First-principles data

ScZr2Si (I-4m2); DFT (LDA); density of states N(E) averaged over approximately E_F ± 0.2 eV: 0.917 states/eV per atom; ⟨v_F⟩: 2.998 10⁵ m/s